Computed values

Task: estimate the LDA (VWN) result for Ru4NiAl5 (C2/m).
Answer: density of states within about 0.2 eV of the Fermi level 0.534 states/eV per atom

Q: What does vdW-DF-cx give for Mn6FeGaO2 (Fm-3m) (on the lattice of Mn6FeGaN2)?
A: The density of states within about 0.2 eV of the Fermi level is 1.216 states/eV per atom and the largest spin moment on one atom is 0.001 μB.

Q: What does r²SCAN+D3(BJ) give for V3S2Se4 (P3m1) (on the lattice of Mo3S2Se4)?
A: The density of states within about 0.2 eV of the Fermi level is 0.139 states/eV per atom and the largest spin moment on one atom is 1.086 μB.

Q: What does MS1 give for CrCo2PdN (P4/mmm)?
A: The density of states within about 0.2 eV of the Fermi level is 0.564 states/eV per atom, the spin polarisation near the Fermi level is 8.09 % and the largest spin moment on one atom is 2.566 μB.